Calculated properties

| Compound | Symmetry | Theory | Result |
|---|---|---|---|
| monoclinic As1 Te4 Ti1 | C2/m | r²SCAN+rVV10 | reflectance (λ = 450 nm) 53 %; reflectance (λ = 550 nm) 46 %; reflectance (λ = 633 nm) 46 %; reflectance (λ = 650 nm) 48 % |
| monoclinic Li1 O6 Pt1 Sr2 | P21/c | r2SCAN meta-GGA | N(EF) 0.089 per eV per atom |
| tetragonal Ce2 Na1 Se4 | I-42d | r2SCAN meta-GGA | total magnetic moment per atom 0.00 μB per atom |
| cubic Hf1 Mg1 Pt2 | Fm-3m | r2SCAN meta-GGA | bulk modulus 171 GPa |
| K2UTaO6 | Fm-3m | r²SCAN+U | bulk modulus 173 GPa |
| monoclinic At2 Cl1 Gd1 | C2/m | r²SCAN+rVV10 shifted to the HSE06 gap | refractive index in the long-wavelength limit 2.00; optical dielectric constant 4.00; index of refraction at 589 nm 2.07; birefringence Δn at long wavelengths 0.114; birefringence at 589 nm 0.136; V-number 19 |
| tetragonal Bi1 La1 O2 Y1 | I4mm | r2SCAN meta-GGA | La 5d partial density of states at the Fermi level per eV per La atom 0.062; La 4f partial density of states at the Fermi level per eV per La atom 0.020; Y 4d partial density of states at the Fermi level per eV per Y atom 0.058; Bi 6s partial density of states at the Fermi level per eV per Bi atom 0.013; Bi 6p partial density of states at the Fermi level per eV per Bi atom 0.49; O 2p partial density of states at the Fermi level per eV per O atom 0.011 |
| cubic Al5 S12 Y3 | Ia-3d | r2SCAN meta-GGA | shear modulus G 41.3 GPa; tensile modulus 106 GPa; lateral contraction ratio ν 0.29; ρ 3.18 g/cm³; B 84.5 GPa; universal anisotropy 0.17 |
| trigonal Ga3 Ge2 O14 Pb3 Sb1 | P321 | r2SCAN meta-GGA | average volume per atom 13.8 A^3/atom |
| trigonal As1 C1 Hf1 V1 | P-3m1 | r2SCAN meta-GGA | ρ × λ (worst axis) 23.7 ×10⁻¹⁶ Ω m² |
| Zr2NbRu3 | Cmmm | r2SCAN meta-GGA | volume-normalized absorption cross section of a small nanosphere in water (400–700 nm) 8.9 μm²/μm³; volume-normalized absorption cross section of a small nanosphere in water (700–1350 nm) 4.8 μm²/μm³ |
| Ba3SrTi4O12 | I4mm | r2SCAN meta-GGA | r²SCAN energy gap without spin-orbit interaction 2.24 eV |
| triclinic Ba3 O6 W1 | P1 | r2SCAN meta-GGA | electron band mass 2.60 m_e |
| triclinic Mn8 Mo1 Nb3 | P1 | r2SCAN meta-GGA | plasma frequency 1.11 eV; square root of the mean-square Fermi velocity 0.96 ×10⁵ m/s; ρ0 × λ 41.1 ×10⁻¹⁶ Ω m²; ħω_p,min 1.00 eV; maximum plasma frequency 1.28 eV; resistivity–mean free path product along the best axis 32.7 ×10⁻¹⁶ Ω m² |
| orthorhombic Hf1 Mg5 Pd6 | Immm | r2SCAN meta-GGA | ΔEf -0.72 eV/atom |
| monoclinic Ag4 Mn1 S8 Y3 | C2/m | r2SCAN meta-GGA | elastic stiffness C11 91.5 GPa; elastic stiffness C12 45.1 GPa; elastic stiffness C13 56.4 GPa; elastic stiffness C22 117 GPa; elastic stiffness C23 44.6 GPa; elastic stiffness C33 104 GPa |